DFT results

We ran PBEsol on the (100) surface of TaPd8 (I4/mmm) (8.2 Å film) and found that its DOS near E$_{F}$ (about ±0.2 eV) is 1.056 states/eV per atom.
When ScPdGa (P-6m2) is calculated with PBEsol, the incompressibility is 113 GPa.
We ran AM05 on the (11-20) face of BaCuSi (P-6m2) (6.2 Å film) and found that its DOS near E$_{F}$ (about ±0.2 eV) is 0.660 states/eV per atom.
We ran r2SCAN+D3(BJ) on a neutral native rubidium interstitial in Rb$_{3}$PtO$_{4}$ (I4/mmm) (32-atom cell, from the pure elements) and found that its E$_{f}$ is 0.2 eV.
When Ta$_{2}$NbSi$_{2}$ (P4/mbm) is calculated with PBEsol, the DOS near E$_{F}$ (about ±0.4 eV) is 0.556 states/eV per atom, the G$_{Hill}$ is 120.7 GPa, the Young's modulus (Voigt–Reuss–Hill average) is 305.6 GPa, the c$_{11}$ is 371.0 GPa, the c$_{12}$ is 143.6 GPa and the c$_{13}$ is 155.3 GPa.
When a nitrogen atom occupying an oxygen lattice site (next to 2 Ag) in Ba$_{2}$AgO$_{3}$ (Immm) (1 in 15) is calculated with r2SCAN, the substitution energy E$_{sub}$ is 4.3 eV.
When As substituting for Se in YSeF (P63/mmc) (1 in 8) is calculated with HSE06 (remark: doubtful), the total magnetic moment per cell is 1 Bohr magnetons and the largest on-site spin moment is 0.326 Bohr magnetons.
We ran r2SCAN on a neutral tellurium monovacancy (7-fold site) in Cs$_{2}$BaSn$_{2}$Te$_{4}$ (C2/m) (27-atom cell, from the pure elements) and found that its E$_{f}$ is 2.3 eV.
When the (100) face of Ca$_{2}$Ag (I4/mmm) (9.2 Å film) is calculated with PBEsol, the E$_{vac}$ − E$_{F}$ is 3.2 eV.
When La2Ni2Ga (Cmmm) is calculated with r2SCAN, the DOS near E$_{F}$ (about ±0.4 eV) is 0.726 states/eV per atom.
We ran HSE06 on an iron atom occupying a manganese lattice site in KMnCl$_{3}$ (potassium manganese chloride) (P-1) (1 in 6) and found that its calculated energy of the lowest unoccupied state relative to the highest occupied state is 3.985 eV, its total magnetic moment per cell is 1 Bohr magnetons and its largest on-site spin moment is 4.470 Bohr magnetons.
When Ni$_{4}$CuAg$_{2}$ (Cmcm) is calculated with r2SCAN+rVV10, the total magnetic moment per atom is 0.4 Bohr magnetons per atom.
When Ti substituting for In (site 1 of 4) in In4Ga2PAs5 (P1) (1 in 12) is calculated with r2SCAN, the lattice constant a is 4.166 angstrom, the unit cell dimension b is 8.297 angstrom, the length of lattice vector c is 9.443 angstrom, the mean dopant–neighbour distance over the 4 closest atoms is 2.520 angstrom and the volumetric strain based on volume per atom is -0.695 %.
We ran HISS+SOC on a rhenium atom occupying a titanium lattice site in TiSi$_{2}$ (titanium disilicide) (P3$_{2}$12) (1 in 9) and found that its DOS near E$_{F}$ (about ±0.4 eV) is 0.235 states/eV per atom.
We ran HSE06 on a neutral ruthenium monovacancy (site 2 of 8) in ordered W$_{0.75}$Mo$_{0.25}$Ru$_{3}$ (Pmm2) (32-atom cell, from the pure elements) (remark: doubtful: it includes the strain energy of another functional's geometry) and found that its E$_{f}$ is 3.0 eV.
We ran PBEsol on a neutral N vacancy in K3H2GeNO3 (P-1) (40-atom cell) and found that its total magnetic moment per cell is 0.926 Bohr magnetons and its largest on-site spin moment is 0.030 Bohr magnetons.
We ran vdW-DF-cx on a neutral copper monovacancy (site 3 of 3) in Ca$_{2}$Cu$_{4}$GaSi$_{3}$ (P-4m2) (30-atom cell) and found that its DOS near E$_{F}$ (about ±0.4 eV) is 0.392 states/eV per atom.
When MgCu2In (Fm-3m) is calculated with PBEsol, the c$_{44}$ is 74.14 GPa and the Hill-averaged Poisson ratio is 0.321.
We ran HISS+SOC on a (100) film of InBiS2 (about 12 Å thick (on the ordered crystal's own axes)) (remark: doubtful) and found that its E$_{vac}$ − E$_{F}$ is 4.9 eV.
We ran r2SCAN on Ba$_{2}$ScTiO$_{6}$ (Fm-3m) and found that its lattice constant a is 8.170 angstrom, its crystal density is 5.645 g/cc, its mean nearest-neighbor separation is 2.170 angstrom and its average nearest-neighbor distance around Ba (CN = 12) is 2.889 angstrom.
When Au$_{2}$ZnAl$_{2}$ (Pmmn) is calculated with SOGGA, the calculated electronic band gap is 0.0 eV.
We ran r2SCAN on a tin atom occupying a calcium lattice site (site 2 of 2) in Ca$_{3}$V$_{2}$O$_{8}$ (calcium orthovanadate) (C2/m) (1 in 12) and found that its substitution energy E$_{sub}$ is 5.0 eV.
When the (110) face of YRhPdIn (F-43m) (9.4 Å film) is calculated with HISS, the calculated electronic band gap is 0.0 eV.
When a neutral gallium monovacancy (site 7 of 8) in Ga$_{4}$N$_{3}$As (Pm) (32-atom cell) is calculated with r2SCAN (remark: doubtful: the result may have an error that comes from the set-up or the analysis), the average nearest-neighbor outward relaxation at the defect site is 0.382 angstrom.
We ran LDA on the (001) face of CsC$_{2}$N$_{5}$ (C2/c) (9.0 Å film) (remark: doubtful: it includes the strain energy of another functional's geometry) and found that its surface formation energy is 0.2 J/m².
When a neutral hydrogen interstitial in In$_{6}$GaP$_{4}$As$_{3}$ (Cm) (28-atom cell, from the pure elements) is calculated with HSE06 (remark: doubtful: it includes the strain energy of another functional's geometry), the E$_{f}$ is 1.6 eV.
We ran PBEsol on the (100) face of SrAu$_{3}$Si$_{2}$ (C2/m) (7.3 Å film) and found that its E$_{vac}$ − E$_{F}$ is 3.4 eV.
When the (101) face of BaMn$_{2}$Ge$_{2}$ (I4/mmm) (3.8 Å film) is calculated with HSE06, the calculated electronic band gap is 0.0 eV.
When the (100) face of Sc$_{4}$CS$_{3}$ (I4/mmm) (12.6 Å film) is calculated with HISS, the E$_{vac}$ − E$_{F}$ is 2.5 eV.
When the (11-20) face of BaPd$_{2}$Ge (P6$_{3}$/mmc) (6.6 Å film) is calculated with PBEsol, the E$_{vac}$ − E$_{F}$ is 3.2 eV.
We ran BEEF-vdW on the (100) face of WRh$_{2}$Co (Ama2) (8.5 Å film) and found that its E$_{vac}$ − E$_{F}$ is 5.4 eV.
We ran HSE12s on a 2D slab of CdSnSCl2 (Cmcm) (2L) and found that its electron affinity (EA) is 2.9 eV.